First-principles data

adsorbed Mn monomer on the p(2×2) buckled-dimer phase of clean Si(100); r2SCAN+rVV10 (remark: this method missed its lab check on barriers; the search for paths was incomplete; the adatom is metastable, as it's lower once it enters or rearranges the surface; it may sink or react before it hops; a saddle lies slightly off the traced path; relaxed in another spin state, of nearly the same energy; probably depends on the cell's size; assumes that the spin changes freely along the path; functionals disagree on its spin); surface migration energy by the hopping mechanism, easiest direction: 0.384 eV
β-gallium(III) oxide, Br on the O site, O site with 3 Ga ligands, mean bond length 1.91 Å, net spin moment 1 μB when the charge is +2 and 0 μB when it is +1; HSE06 (remark: one charge is never the lowest (negative U); such energies were too low in their lab check); vertical transition energy for radiative electron capture, initial charge state +2: 2.59 eV
interstitial O in amorphous In-Ga-Zn oxide (In:Ga:Zn = 1:2:1), charge -2, as an oxide ion, with O bonded to Ga at 2.02 Å, Zn at 2.05 Å, In at 2.08 Å, In at 2.43 Å; r2SCAN (remark: a learned potential made the glass); highest harmonic vibrational frequency of the defect atoms (host fixed): 538 cm-1; AIM charge q(O) of that atom: -1.29 e
AlAs (F-43m) at 6.25% Te occupancy of the As site (1.4×10²¹ Te atoms per cm³), periodic dopants in charge state q = 0, undoped lattice parameters from r2SCAN, w/o SOC; HSE06 on r2SCAN geometries (remark: not checked against measurements); number of free electrons per dopant atom: 1; computed undoped host band gap: 2.085 eV
wurtzite GaN [P63mc], Cd on Ga's site, charge 0, spin 1/2, about Cs symmetry, nucleus: Ga with 4 N at 1.92 to 1.96 Å, 5.17 Å from the atom with the most spin, mean of 2 alike; HSE06; nuclear quadrupole coupling constant (NQCC) of gallium-69: -7.00 MHz; η_Q: 0.70; Voronoi atomic spin population ρ: 0.002 electrons; atomic s spin population ρ_s (PAW sphere): -0.001 electrons; PAW-sphere p spin population of the atom: 0.002 electrons; integrated d spin density inside the atomic PAW sphere: 0.003 electrons
reaction in water in which H2O2 oxidizes the Si–C bond of Si(OSiH3)2(OH)-CH3 (a molecular model of an organosilicate low-k material), with 3 extra water molecules treated explicitly, 1 mol L⁻¹ etchant, oxidation via a multistep mechanism; LC-ωPBE-D3(BJ)/SMD//B3LYP-D4 (remark: this method missed its lab check; the change with temperature is unreliable); log10 of the Eyring rate constant per bond (s⁻¹) at 80 °C and 1 M etchant: -18.5
gas-phase formation of Al(CH3)F2 and In(CH3)2F from AlF3 and In(CH3)3 via ligand exchange; collision-limit rate theory on PW6B95-D3(BJ)//ωB97X-D3(BJ) (remark: not checked against measurements; no saddle was found, and the real rate may be far lower; the pair may be trapped as a complex); log10 k_∞ at 100 °C (upper limit, k_∞ in cm³ molecule⁻¹ s⁻¹): -14.6; log10 k_∞ at 200 °C (upper limit, k_∞ in cm³ molecule⁻¹ s⁻¹): -13.4; log10 k_∞ at 300 °C (upper limit, k_∞ in cm³ molecule⁻¹ s⁻¹): -12.6; log10 k_∞ at 400 °C (upper limit, k_∞ in cm³ molecule⁻¹ s⁻¹): -12.0
HfZrO4 [Pc], Sc on Hf's site next to W on Hf's site, polar orthorhombic phase, Hf and Zr in alternate (001) planes, charge 0, spin 1/2, about C1 symmetry; PBEsol on HSE06 geometries; total spin population on the Hf atoms: 0.01 electrons; total spin population on the O atoms: 0.25 electrons; total spin population on the Sc atoms: 0.00 electrons; total spin population on the W atoms: 0.68 electrons; total spin population on the Zr atoms: 0.06 electrons
reaction Ni(tmeda)Cl* → Ni(tmeda)* + Cl* on Al-terminated Ni2Al3(10-11), tmeda: tetramethylethylenediamine; harmonic transition-state theory on rev-vdW-DF2 (remark: this method missed its lab check on barriers); lg(k_fwd/s⁻¹) at 200 °C: 10.5; lg(k_fwd/s⁻¹) at 300 °C: 10.9; lg(k_fwd/s⁻¹) at 400 °C: 11.2; log10 of the reverse rate constant in s⁻¹ at 300 °C, per site at unit coverages: 11.0
hydroxylated (-111)-oriented monoclinic HfO2 surface with 2.3 × 10¹⁴ terminal and 2.3 × 10¹⁴ bridging OH per cm², band of the symmetric C-H stretch of CH3 bonded to S (one mode per cell) at the reacting site after the step OH* + MeSO3H → O3SMe* + H2O, 1.3 nm² supercell; rev-vdW-DF2 (remark: such values missed their lab check in r2SCAN+rVV10; the product may have lower forms); harmonic vibrational frequency: 2970 cm-1
CH2CH* → C2H2* + H* step on ZrSi2(021) with Si termination and axes c < a < b; r2SCAN+rVV10//rev-vdW-DF2 (remark: the same calculation in rev-vdW-DF2 missed its lab check); transition-state energy relative to the adsorbed reactant: 0.96 eV
reaction of Ta(OH)F4 with H2O to form Ta(OH)2F3 and HF in the gas phase; ωB97X-D3(BJ); activation entropy at 298 K and 1 bar relative to the separated reactants on the singlet surface: -148.9 J/(mol K); zero-point vibrational energy contribution to the enthalpy of activation from separated reactants along the singlet path: 6.0 kJ mol⁻¹